Computed values

According to DFT-r2SCAN, GaGdNi2 (#62) (remark: the magnetic order is undecided) has a magnetization M of 1.8 μB/atom.

At the DFT-HSE06 level, Pb8Ti7WO24 (Pm-3m) shows a magnetization M of 0.0 μB/atom.